Calculated properties

MACE-MPA-0 (machine-learned potential) gives ZrSnGeSiO8 (space group P1, No. 1) (remark: doubtful: the cell and its end members may not have kept one structure) an energy relative to the composition-weighted average of Sn2GeSiO8 and Zr2GeSiO8 in their C2 forms of 9.904 meV atom⁻¹.